Simulation summary

* tetragonal Fe2CuAl3 in P4/mmm, No. 123, -0.75% strain applied along the [110] axis: PET-OMat-S (machine-learned potential) softest optical mode frequency at q = 0 (negative if unstable) 138.6 cm^-1
* MoRu3 in P63/mmc: SevenNet-l3i5 (machine-learned potential) softest optical mode frequency at q = 0 (negative if unstable) 72.54 cm^-1
* cubic NiGe2 in Fm-3m, No. 225, in the NiSi2 lattice: r2SCAN D(E) averaged from about 0.2 eV below to about 0.2 eV above EF 0.285 states/eV per atom, average electron speed at the Fermi level 8.341 10⁵ m/s, largest atomic spin magnetic moment 0.000 μB, directionally averaged bare plasma frequency 6.727 eV, direction-averaged ρλ 10.53 10⁻¹⁶ Ω m²
* SeF6 in Im-3m, at 8 GPa: CHGNet 0.3.0+D3(BJ) (machine-learned potential) volume 12.7 A^3/atom
* trigonal ordered Sc0.25Al0.75N in P3m1, No. 156: WC calculated Eg^dir 2.931 eV
* rhombohedral PdF3 in R-3c, No. 167, sheared by +3.6% between the [1-100] and [11-20] axes: HSE06 D(E) averaged from about 0.2 eV below to about 0.2 eV above EF 0.343 states/eV per atom
* orthorhombic ordered Ga0.25Al0.75As0.25P0.5Sb0.25 in Amm2, No. 38: HISS volume 22.8 A^3/atom
* chalcopyrite CuAlS2, under biaxial strain of -3% in the (110) plane: PBEsol softest optical mode frequency at q = 0 (negative if unstable) 72.47 cm^-1
* ZnNi2Sb in Fm-3m, on the lattice of MgNi2Sb: MS2 magnetization M 0.00 μB per atom
* trigonal LiAgCu in P3m1, No. 156: PBEsol volume 14.1 A^3/atom
* rhombohedral YSbO3 in R3m, No. 160: HSE06+BSE binding energy of the first direct exciton 0.562 eV, lowest bright exciton energy 4.432 eV, refractive index at 589 nm including excitonic effects 2.106
* trigonal PtSi4C4Sn in P3m1, No. 156, (11-20)-plane biaxial strain: +1.5%, cell clamped out of plane: PBEsol calculated band-gap energy 0.00 eV
* Al2WO6 in P-31m, -1.2% biaxial strain in the (0001) plane: MGGAC calculated band-gap energy 3.09 eV
* Mg2AsP7 in P1, +2% biaxial strain in the (001) plane, other dimensions held: LDA elastic strain energy 6.609 meV per atom, ⟨σ∥⟩ (tension positive) 2.577 GPa
* orthorhombic ordered Si0.5Ge0.125Sn0.375 in Cmm2, No. 35, under biaxial strain of +3% in the (001) plane: PET-MAD-S 1.6 (machine-learned potential) elastic strain energy 14.09 meV per atom, ⟨σ∥⟩ (tension positive) 2.879 GPa
* TiCoAl in I4mm: HISS (remark: without LO-TO splitting) ω_max(Γ) 385 cm^-1